AlB2-type ZrB2 (P6/mmm), Co substituting for Zr, 1 in 8; r2SCAN+rVV10; substitution energy 4.66 eV
Mg2TaPd9 (P4/mmm); r2SCAN; lattice constant a 3.928 Å; lattice constant c 11.84 Å
monoclinic Ga₂AlN₃ (Cc), Cd substitutional on Al (CdAl), substituted fraction x = 1/6; WC (remark: doubtful: it includes the strain energy of another functional's geometry); substitution energy 5.79 eV
In₄SeS₃, nanosheet; PBE0@PBE (remark: doubtful); electron affinity 3.84 eV
tetragonal SrNb₅O₈ (P4/m), Ta substitutional on Nb (TaNb) (4-fold site), substituted fraction x = 1/10; r2SCAN; substitution energy -0.07 eV
CaYAuGe (F-43m); TM; density of states within about 0.4 eV of the Fermi level 0.361 states/eV per atom
monoclinic LiNb₃O₈ (Cm), Mg substitutional on Li (MgLi), substituted fraction x = 1/4; r2SCAN+rVV10 (remark: doubtful: it includes the strain energy of another functional's geometry); substitution energy -1.14 eV
orthorhombic Ti₃Mn₅In (Imm2); WC (remark: doubtful: it includes the strain energy of another functional's geometry); formation energy -0.09 eV per atom
hexagonal SrAg₃Ga₂ (P6/mmm), neutral missing Sr atom (VSr), 36-atom supercell, referenced to the pure elements; PBEsol; formation energy 2.33 eV
trigonal Rb₂LiCoCl₆ (P3̄m1), (112̄0) face, slab thickness = 13.7 Å; r2SCAN; surface energy 0.22 J/m²
post-perovskite MgGeO3 (Cmcm); r2SCAN+rVV10 (remark: doubtful: it includes the strain energy of another functional's geometry); formation energy -2.33 eV per atom; vs lab value: MgGeO3 (phase not stated): formation enthalpy = -1208.3 kJ/mol (298 K)
BiAt (C2/m), Se substituting for Bi (3-fold site), 1 in 12; r2SCAN+D3(BJ) (remark: doubtful); substitution energy 0.08 eV
orthorhombic Gd₂BiO₂ (Fmmm); PBEsol; density of states within about 0.4 eV of the Fermi level 0.150 states/eV per atom; spin polarisation near the Fermi level -16.48 %; largest spin moment on one atom 6.769 μB
CoPdPt2Se6 (R-3); r2SCAN; elastic constant C33 62.78 GPa; elastic constant C44 11.86 GPa; energy of mixing from CoPd3Se6 and CoPt3Se6 in the R-3 structure -59.19 meV/atom; Poisson's ratio (Hill average) 0.347; longitudinal speed of sound in a polycrystal 3.351 km/s; transverse speed of sound in a polycrystal 1.622 km/s
ZnAg2SiS4 (Fmm2); PBEsol; theoretical band gap 1.17 eV; vs lab value: ZnAg2SiS4 (monoclinic, Pc): band gap = 3.28 eV (direct)
tetragonal FeIn₂Se₄ (I4̄2m), (101) face, slab thickness = 5.1 Å; PBEsol; magnetic moment 0.57 μB per atom
Al8PAs3Sb4 (Pm); r2SCAN0; theoretical widest gap near the Fermi level 2.147 eV; theoretical gap between filled and empty levels 2.147 eV
cubic ZrAg₂In (Fm3̄m), (110) face, slab thickness = 4.7 Å; HISS; theoretical band gap 0.00 eV
CoSe2 (Fd-3m); PBEsol+DMFT; largest lasting moment of a d shell in the paramagnet 0.101 μB; largest instantaneous moment of a d shell 1.360 μB; mass enhancement of the quasiparticles 1.157
tetragonal TiNi₄P₂ (P4₂/mnm), (001) face, slab thickness = 7.0 Å; HISS (remark: doubtful: it includes the strain energy of another functional's geometry); surface energy 2.13 J/m²
ScAgGa (P-6m2); r2SCAN+SOC; formation energy -0.48 eV per atom
tetragonal Ta₃VMn₂Os₂ (I4mm); RPA@r2SCAN; formation energy -0.28 eV per atom
monoclinic MnSnSe₄ (C2/m), neutral missing Se atom (VSe) (next to 2 Mn and 1 Sn), 36-atom supercell, referenced to the pure elements; LDA (remark: doubtful: it includes the strain energy of another functional's geometry); formation energy 1.23 eV
tetragonal Ti₅GeSb₂ (I4/mcm), (101) face, slab thickness = 6.9 Å; BEEF-vdW; theoretical band gap 0.00 eV
SrSb2 (P21/m), (010) surface, 8.7 Å film; PBEsol; surface energy 0.56 J/m²
rhombohedral Cd₄ZnSeTe₄ (R3m); Stillinger-Weber (force field); lowest optical phonon at the zone centre (negative if imaginary) 30.35 cm⁻¹
tetragonal MgLu₂Ge₂ (P4/mbm), (100) face, slab thickness = 10.6 Å; PBEsol; surface energy 1.55 J/m²
CuZn2GaSe4 (R3m), neutral Zn vacancy (site 2 of 2), 32-atom cell, from the pure elements; vdW-DF2 (remark: doubtful: it includes the strain energy of another functional's geometry); formation energy -0.40 eV
rhombohedral KZrTe₂ (R3m), (112̄0) face, slab thickness = 8.1 Å; HISS+SOC (remark: doubtful); theoretical band gap 0.23 eV
monoclinic AuZn₅ (P2₁/m), (010) face, slab thickness = 16.0 Å; PBEsol; work function 4.19 eV
Ga2GeO5 (Pnnm), P substituting for O (site 2 of 4), 1 in 20; PBEsol+SOC; net spin moment of the cell 1 μB; largest spin moment on one atom 0.309 μB; largest orbital moment on one atom, in size 0.000 μB
monoclinic Cs₃IrF₆ (C2/m); PBEsol; lattice constant a 11.25 Å; lattice constant b 6.422 Å; lattice constant c 6.959 Å